DFT results

amorphous InGaZnO4, Zn atom (bonded to 3 O; to 4 O without the defect; 2.32 Å from the defect) at an O vacancy (charge 0; the missing O was bonded to 1 In, 1 Ga and 2 Zn; nearest metals Zn at 1.5 Å, Ga at 2.0 Å, Zn at 2.3 Å, In at 2.9 Å and Ga at 3.3 Å) by LAK on r2SCAN geometries (remark: such values missed their lab check; a learned potential made the glass) → ⁶⁷Zn C_Q 50.7 MHz